Crystal	Space group	Case	Theory	Remark	Result
monoclinic ZrO2	P21/c	C on O's site next to Si on Zr's site, charge +1, spin 1/2, on the O site with 4 Zr at a mean 2.21 Å, about C1 symmetry, nucleus: Zr with 7 O at 2.02 to 2.41 Å, 3.39 Å from the atom with the most spin	hybrid DFT (HSE06)	this charge is never the stable one	quadrupole coupling eQVzz/h of ⁹¹Zr -38.6 MHz; field-gradient asymmetry η 0.43; net spin on the atom (in its Voronoi cell) 0.006 electrons; net s spin on the atom (in its PAW sphere) 0.001 electrons; net p spin on the atom (in its PAW sphere) 0.001 electrons; net d spin on the atom (in its PAW sphere) 0.003 electrons
O vacancy near the interface of SiO₂ on relaxed Si₀.₅Ge₀.₅(001)	-	z = 0.0 Å into a-SiO₂ (z = 0 at interface 1), bonding neighbors: 2 Si	hybrid DFT (HSE06)	one site in one model	net spin moment (charge state 0) 0.00 μB; shortest distance across the vacancy, Si-Si (charge state 0) 2.43 Å
β-phase Si₃N₄(0001), clean and reconstructed	-	one impact of a neutral 35 eV Ar atom, normal-incidence trajectory aimed 0.1 Å off the highest atom (N), 0.10 Å from N at the top and 1.47 Å from Si at depth 0.6 Å below the top, slab at 0 K, depths from the highest host atom, positive downward	r2SCAN molecular dynamics	one trajectory, not a mean	gain in potential energy (at 296.4 fs) 9.98 eV
interstitial Ag in amorphous Ta₂O₅	-	charge q = +2, EF − E_VBM = Eg/2, mean of the per-cell minimum-energy sites	PBEsol on r2SCAN geometries	not checked against measurements; a learned potential made the glass	solution energy (against bulk Ag) 1.74 eV; solution energy (against a free Ag atom) -1.34 eV
diamond (carbon)	-	O(C) center, M_tot = 1 μ_B at q = -1, M_tot = 0 μ_B at q = -2	hybrid DFT (HSE06)	such values missed their lab check	relaxation energy (charge -1, from the geometry of charge -2) 0.10 eV; Huang Rhys factor (charge -1, from the geometry of charge -2) 1.5; effective phonon energy (charge -1, along the -1/-2 configuration coordinate) 66 meV; relaxation energy (charge -2, from the geometry of charge -1) 0.14 eV; Huang Rhys factor (charge -2, from the geometry of charge -1) 1.9; effective phonon energy (charge -2, along the -1/-2 configuration coordinate) 74 meV
product adduct in the gas-phase ligand-exchange reaction of AlHCl₂ with SiH₄ to give AlH₂Cl and SiH₃Cl	-	singlet state	ωB97X-D3(BJ)	-	Si-Cl distance (bond that the reaction forms) 2.11 Å; Si-Cl Mayer bond order (bond that the reaction forms) 0.93
bixbyite In2O3	Ia-3	Se on O's site, net spin 1 μB at charge +5 and 0 μB at charge +4	DFT (r2SCAN)	it has rearranged away from the named sites; one charge is never the lowest (negative U); an unsure charge correction; one charge would lose its carrier to a band; the host also self-traps holes; such barriers missed their lab check, and real ones can be far lower	classical capture barrier from the configuration-coordinate curves (hole capture at charge +4) 0.55 eV
polar orthorhombic (Pca21) Hf0.5Zr0.5O2 with uncompensated vacancies on 1.56% of the O sites	-	(001) film at 0% biaxial strain, one quasi-random Hf16Zr16O63 cell, uniform polarization reversal with the polar and spacer layers swapping roles	DFT (r2SCAN)	not checked against measurements	switching barrier 61.8 meV per formula unit; energy of the reversed state relative to the start, with the dopants left in place 8.2 meV per formula unit; spontaneous polarization (half the charge switched along c) 52.1 μC/cm²
atomic H adsorbed on Mo(321) precovered with 1.2 ethylbenzene per nm²	-	1.67 nm² cell, PhEt: ethylbenzene	rev-vdW-DF2	-	net Bader charge on the adsorbate -0.48 e; work function change on adsorption 0.07 eV; highest harmonic wavenumber of the adsorbate 1232 cm-1
the aqueous cleavage of the Si-N bond of SiH(OH)2-NHSiH3 (a cluster model of silicon nitride) by HF2⁻ with NH4⁺	-	3 further explicit waters, etchant at 1 mol/L, its parts already together, an alternative to the lowest path found, associative path	LC-ωPBE-D3(BJ)/SMD//B3LYP-D4	this method missed its lab check; ωB97M-V's Si-N barriers are far below those from measured etch rates	Gibbs energy barrier at 25 °C (largest rise from the reactants or any minimum reached first) 49.5 kJ/mol
zinc-blende gallium phosphide	No. 216	N(P)–V(P) center, charge state +3, Cs symmetry	HSE06 at r2SCAN's lattice	-	bond length N-Ga (the shortest at the defect, 64-site cell, one k-point) 1.944 Å
amorphous In-Ga oxide (In:Ga = 3:1)	-	O atom (bonded to 3 In and 1 Ga; 3.09 Å from the defect) at interstitial H (charge +1; as a hydroxyl; nearest metals Ga at 2.4 Å, In at 2.6 Å, In at 2.7 Å, In at 2.8 Å and In at 3.1 Å)	HSE06 on r2SCAN geometries	such values missed their lab check; a learned potential made the glass	quadrupole coupling C_Q of ¹⁷O -1.86 MHz
clean (101̄0)-oriented GaN surface	-	Ru atom (bonded to 9 C, and to Ga of the surface) of intact adsorbed RuCp2, areal coverage of 1.01 per square nanometer	PBEsol ΔSCF on r2SCAN+rVV10 geometries	its lab check passed, but had no case like this; partly dissociated, with a bond stretched by over 18%; its calibration, in a metal, may not carry over; less sure for a transition metal in a compound	core-level Ru 3d5/2 binding energy (from the vacuum level of the adsorbate-free surface, calibrated to one measured line) 285.32 eV
F-43m CdTe containing 4.5×10²⁰ cm⁻³ of Br_Te defects (3.12% of Te sites)	-	ordered neutral dopants, r2SCAN+rVV10 lattice parameters of the pristine host, spin-orbit coupling neglected	HSE06 on r2SCAN geometries	not checked against measurements	shift of the valence band edge on doping (aligned at the host's cores) -0.066 eV; spectral weight kept by the valence band edge 96 %; share of the valence band edge on Br 0.4 %; shift of the conduction band edge on doping (aligned at the host's cores) -0.152 eV; spectral weight kept by the conduction band edge 96 %; share of the conduction band edge on Br 1.2 %
ruthenium	No. 194	adsorbed atomic B on the (0001) surface, unreconstructed, with the A step (close-packed, with a square microfacet), on the vicinal (01-19) surface with terraces 10.5 Å wide on average, between A and B steps in turn, one B per 8.1 Å of step	r2SCAN+rVV10 on rescaled PBEsol geometries	this method missed its lab check	binding energy to the step (from its best terrace site to its best step site, positive if it gathers at steps) 0.77 eV; change in the step energy per length (on moving the B from the terrace to the step) -95 meV/Å; log10 of the ratio of its best step site's occupancy to its best terrace site's (dilute Boltzmann estimate at 25 °C) 13.0; log10 of the ratio of its best step site's occupancy to its best terrace site's (dilute Boltzmann estimate at 200 °C) 8.2; log10 of the ratio of its best step site's occupancy to its best terrace site's (dilute Boltzmann estimate at 400 °C) 5.7
V_Ga close to the coherent Al₀.₅Ga₀.₅N/GaN(0001) heterointerface, Al₀.₅Ga₀.₅N strained to GaN	-	Al₀.₅Ga₀.₅N side of interface 2, which is the N-polar (0001̄) face of GaN, 1.0 Å in, 4 N nearest neighbours	HISS	one site in one model; the defect moves or rebonds away from this site; a broken-symmetry spin state; the same calculation in HSE06 missed its lab check	effective correlation energy U (charge +2) -1.23 eV; effective correlation energy U (charge +1) 1.30 eV